{"compound": "α-Al2O3", "space_group": "R-3c, no. 167", "system": "Sb(Al) defect, charge -1, spin 1/2, about C3 symmetry, nucleus: Al with 6 O at 1.88 to 2.00 Å, 3.17 Å from the atom with the most spin", "method": "PBEsol on HSE06 geometries", "remark": "the isotropic part lacks core polarization", "isotropic ²⁷Al HFCC [MHz]": 4.57, "²⁷Al anisotropic hyperfine constant b (A∥ = a + 2b) [MHz]": 2.05}
{"compound": "AlN", "system": "Ge(N) defect, charge +1, spin 1, about Cs symmetry, nucleus: Al with 4 N at 1.86 to 2.28 Å and 1 Ge at 2.42 Å, 2.42 Å from the atom with the most spin", "method": "HSE", "remark": "the isotropic part lacks core polarization", "isotropic ²⁷Al HFCC [MHz]": -5.89, "²⁷Al anisotropic hyperfine constant b (A∥ = a + 2b) [MHz]": 6.82}